{"compound": "YS₃H₃", "space_group": "P6₃/m", "method": "r2SCAN with spin–orbit coupling", "valence spin splitting [meV]": 0.00, "valence spin splitting coefficient α [eV Å]": 0.00, "conduction spin splitting [meV]": 0.00, "conduction spin splitting coefficient α [eV Å]": 0.00}
{"compound": "SeF", "space_group": "P1", "method": "r2SCAN with spin–orbit coupling", "valence spin splitting [meV]": 180, "conduction spin splitting [meV]": 9, "conduction spin splitting coefficient α [eV Å]": 0.15}
{"compound": "In₂BiTe₄", "space_group": "P4/nnc", "method": "r2SCAN with spin–orbit coupling", "valence spin splitting [meV]": 0.00, "valence spin splitting coefficient α [eV Å]": 0.00, "conduction spin splitting [meV]": 0.00, "conduction spin splitting coefficient α [eV Å]": 0.00}
{"compound": "Ga₂Te₂ICl", "space_group": "Cm", "method": "r2SCAN with spin–orbit coupling", "valence spin splitting [meV]": 8, "valence spin splitting coefficient α [eV Å]": 0.38, "conduction spin splitting [meV]": 0.00}
{"compound": "NbCu₃TeSe₃", "space_group": "R3m", "method": "r2SCAN with spin–orbit coupling", "valence spin splitting [meV]": 0.00, "valence spin splitting coefficient α [eV Å]": 0.09, "conduction spin splitting [meV]": 0.00, "conduction spin splitting coefficient α [eV Å]": 0.08}
{"compound": "Sn₂ZrCu₂S₅", "space_group": "C2/m", "method": "r2SCAN with spin–orbit coupling", "valence spin splitting [meV]": 0.00, "valence spin splitting coefficient α [eV Å]": 0.00, "conduction spin splitting [meV]": 0.00, "conduction spin splitting coefficient α [eV Å]": 0.00}
{"compound": "CdIrNaH₆", "space_group": "F-43m", "method": "r2SCAN with spin–orbit coupling", "valence spin splitting [meV]": 15, "conduction spin splitting [meV]": 0.00}
{"compound": "high-temperature cubic KClO₄", "method": "r2SCAN with spin–orbit coupling", "valence spin splitting [meV]": 0.00, "conduction spin splitting [meV]": 0.00}
{"compound": "C6H6O2S", "space_group": "P21/c", "method": "r2SCAN with spin–orbit coupling", "valence spin splitting [meV]": 0.00, "valence spin splitting coefficient α [eV Å]": 0.00, "conduction spin splitting [meV]": 0.00, "conduction spin splitting coefficient α [eV Å]": 0.00}
{"compound": "Cu15Nb2V3S20", "space_group": "P-42m", "method": "r2SCAN with spin–orbit coupling", "valence spin splitting [meV]": 0.00, "conduction spin splitting [meV]": 0.00}
{"compound": "HgFrF₃", "space_group": "Pm-3m", "method": "r2SCAN with spin–orbit coupling", "valence spin splitting [meV]": 0.00, "valence spin splitting coefficient α [eV Å]": 0.00, "conduction spin splitting [meV]": 0.00, "conduction spin splitting coefficient α [eV Å]": 0.00}
{"compound": "Nb₃Rb₂Cl₉", "space_group": "C2/m", "method": "r2SCAN with spin–orbit coupling", "valence spin splitting [meV]": 0.00, "valence spin splitting coefficient α [eV Å]": 0.00, "conduction spin splitting [meV]": 0.00, "conduction spin splitting coefficient α [eV Å]": 0.00}
{"compound": "Cd₃Te₂O₆Br₂", "space_group": "C2/m", "method": "r2SCAN with spin–orbit coupling", "valence spin splitting [meV]": 0.00, "valence spin splitting coefficient α [eV Å]": 0.00, "conduction spin splitting [meV]": 0.00, "conduction spin splitting coefficient α [eV Å]": 0.00}
{"compound": "C₁₈H₁₆ClN₃O₂", "space_group": "P-1", "method": "r2SCAN with spin–orbit coupling", "valence spin splitting [meV]": 0.00, "valence spin splitting coefficient α [eV Å]": 0.00, "conduction spin splitting [meV]": 0.00, "conduction spin splitting coefficient α [eV Å]": 0.00}
{"compound": "Al₂Ca₃O₆", "space_group": "I4/mmm", "method": "r2SCAN with spin–orbit coupling", "valence spin splitting [meV]": 0.00, "valence spin splitting coefficient α [eV Å]": 0.00, "conduction spin splitting [meV]": 0.00, "conduction spin splitting coefficient α [eV Å]": 0.00}
{"compound": "ReCsO₄", "space_group": "Pnma", "method": "r2SCAN with spin–orbit coupling", "valence spin splitting [meV]": 0.00, "valence spin splitting coefficient α [eV Å]": 0.00, "conduction spin splitting [meV]": 0.00, "conduction spin splitting coefficient α [eV Å]": 0.00}
{"compound": "MgCd4S5", "space_group": "R3m", "method": "r2SCAN with spin–orbit coupling", "valence spin splitting [meV]": 0.00, "conduction spin splitting [meV]": 0.00}
{"compound": "C₉H₁₂ClN₃O₄", "space_group": "P-1", "method": "r2SCAN with spin–orbit coupling", "valence spin splitting [meV]": 0.00, "valence spin splitting coefficient α [eV Å]": 0.00, "conduction spin splitting [meV]": 0.00, "conduction spin splitting coefficient α [eV Å]": 0.00}
{"compound": "AlCuBr₄", "space_group": "P-42c", "method": "r2SCAN with spin–orbit coupling", "valence spin splitting [meV]": 0.00, "conduction spin splitting [meV]": 0.00}
{"compound": "Cs2CeI2Br4", "space_group": "I4/mmm", "method": "r2SCAN with spin–orbit coupling", "valence spin splitting [meV]": 0.00, "valence spin splitting coefficient α [eV Å]": 0.00, "conduction spin splitting [meV]": 0.00, "conduction spin splitting coefficient α [eV Å]": 0.00}
{"compound": "CaZnF4", "space_group": "I41/amd", "method": "r2SCAN with spin–orbit coupling", "valence spin splitting [meV]": 0.00, "valence spin splitting coefficient α [eV Å]": 0.00, "conduction spin splitting [meV]": 0.00, "conduction spin splitting coefficient α [eV Å]": 0.00}
{"compound": "BaPb2Cl6", "space_group": "P-31m", "method": "r2SCAN with spin–orbit coupling", "valence spin splitting [meV]": 0.00, "valence spin splitting coefficient α [eV Å]": 0.00, "conduction spin splitting [meV]": 0.00, "conduction spin splitting coefficient α [eV Å]": 0.00}
{"compound": "LaPb₂NaS₄", "space_group": "I4/mmm", "method": "r2SCAN with spin–orbit coupling", "valence spin splitting [meV]": 0.00, "valence spin splitting coefficient α [eV Å]": 0.00, "conduction spin splitting [meV]": 0.00, "conduction spin splitting coefficient α [eV Å]": 0.00}
{"compound": "NASICON-type NaHf₂As₃O₁₂", "method": "r2SCAN with spin–orbit coupling", "valence spin splitting [meV]": 0.00, "valence spin splitting coefficient α [eV Å]": 0.00, "conduction spin splitting [meV]": 0.00, "conduction spin splitting coefficient α [eV Å]": 0.00}